Computed values

Within RPBE, LuYTa₂O₈ (space group No. 5) is found to have a conduction-band effective mass of 1.48 m0.
Within GGA-PBE, Al₆PAs₂Sb₃ (space group No. 156) (remark: doubtful) is found to have a conduction-band effective mass of 0.24 m0.
15R-silicon carbide (space group No. 160) (ε = +1% along [0001], all other strain components zero) was studied in WC, where its conduction-band effective mass equals 0.35 m0. In experiments on unstrained SiC (15R, R3m), the electron mass is 1 m_e.
NaI (space group Fm-3m) (+1% biaxial strain in the (111) plane, other dimensions held) was studied in TPSS, where its conduction-band effective mass equals 0.28 m0.
An isolated sheet of LiBiBr₄ (ε_biax = +1% in plane) was studied in DFT-LDA, where its conduction-band effective mass equals 0.39 m0.
PbCdSeTe (space group P3m1) was studied in DFT-LDA, where its conduction-band effective mass equals 0.16 m0.
Within GFN1-xTB (tight binding), C (space group Fd-3m) (-3% biaxial strain in the (001) plane) is found to have a conduction-band effective mass of 0.36 m0. As measured, unstrained C (diamond, Fd-3m) has an electron mass of 0.386 m_e (single crystal, conductivity, time-resolved cyclotron resonance).
SnSiO₄ (space group No. 4) (biaxially strained by -1.5% in the (010) plane, cell otherwise fixed) was studied in GGA-PBEsol, where its conduction-band effective mass equals 0.51 m0.
wurtzite AlAs (space group P63mc) was studied in GLLB-SC (remark: doubtful), where its conduction-band effective mass equals 0.32 m0. In the lab, AlAs (F-43m) shows an electron mass of 0.35 m_e (density-of-states, approximate).
Pb₂HfTiO₆ (space group No. 123) (at 1.5 GPa) was studied in GGA-PBEsol (remark: doubtful), where its conduction-band effective mass equals 0.73 m0.
MgCd₂Se₃ (space group No. 4) (-0.5% uniaxial deformation along [010]) was studied in GGA-PBEsol (remark: doubtful: it relaxed to a cell whose proportions differ from the given one's by over 8%), where its conduction-band effective mass equals 0.11 m0.
Within GGA-PBEsol, InBiC₃N₆ (space group No. 161) is found to have a conduction-band effective mass of 1.29 m0.
Sr₂TiSnO₆ (space group No. 83) (same cell size and shape as Sr₂HfSnO₆) was studied in GGA-PBE, where its conduction-band effective mass equals 0.41 m0.
Within GGA-PBEsol, KScSn₂O₆ (space group No. 123) is found to have a conduction-band effective mass of 0.23 m0.
Within r²SCAN, Cs₅NaSe₃ (space group No. 189) is found to have a conduction-band effective mass of 0.35 m0.
Within GGA-PBE, ScInN2 (space group R-3m) (+3% uniaxial strain along [0001]) is found to have a conduction-band effective mass of 0.38 m0.
Ti3GeO8 (space group Cm) (-1.5% biaxial strain in the (100) plane) was studied in GFN1-xTB (tight binding) (remark: doubtful: it relaxed to a cell whose proportions differ from the given one's by over 8%), where its conduction-band effective mass equals 1.52 m0.
Within GGA-PBE, cubic cesium antimonide is found to have a conduction-band effective mass of 0.17 m0.
Within rev-vdW-DF2, SnPbO2 (space group Cmc21) is found to have a conduction-band effective mass of 0.28 m0.
AuCu5Cl6 (space group R3) was studied in DFT-LDA (remark: doubtful: it relaxed to a cell whose proportions differ from the given one's by over 8%), where its conduction-band effective mass equals 0.39 m0.
ScTaCl₈ (space group No. 3) was studied in PBE+D3(BJ), where its conduction-band effective mass equals 2.76 m0.
CuP2SbSe6 (space group P-31c) (+1.6% biaxial strain in the (11-20) plane) was studied in PBE+D3(BJ), where its conduction-band effective mass equals 0.14 m0.
1T-SnSe2 (space group P-3m1) was studied in r2SCAN+D3(BJ), where its conduction-band effective mass equals 0.33 m0. In experiments on SnSe2 (P-3m1), the electron mass is 2.9 m_e (trigonal, density-of-states).
Within r²SCAN, NaBaF3 (space group Pm-3m) is found to have a conduction-band effective mass of 0.64 m0.
Within GGA-PBEsol, GaAl₃P₂As₂ (space group No. 6) (+0.8% uniaxial deformation along [001]) (remark: doubtful) is found to have a conduction-band effective mass of 0.19 m0.
Within GGA-PBE, MgZnGe₂O₆ (space group No. 15) is found to have a conduction-band effective mass of 0.31 m0.
Within r²SCAN, TiSiO4 (space group F-43m) (+3.6% shear strain between [110] and [001]) (remark: doubtful) is found to have a conduction-band effective mass of 4.09 m0.
Cu2S (space group P43212) (+0.5% uniaxial strain along [110]) was studied in r2SCAN+D3(BJ)-ATM, where its conduction-band effective mass equals 0.29 m0.
Within r²SCAN, InGaO₃ (space group No. 8) (-1.2% uniaxial deformation along [010]) is found to have a conduction-band effective mass of 0.21 m0.
ScAlN₂ (space group No. 166) (+1% (112̄0) biaxial strain) was studied in vdW-DF-cx (remark: doubtful), where its conduction-band effective mass equals 0.37 m0.
TaNbO5 (space group Pm) was studied in GGA-PBE (remark: doubtful), where its conduction-band effective mass equals 0.55 m0.
Within PBE+D4, MgZnSe2 (space group R3m) is found to have a conduction-band effective mass of 0.12 m0.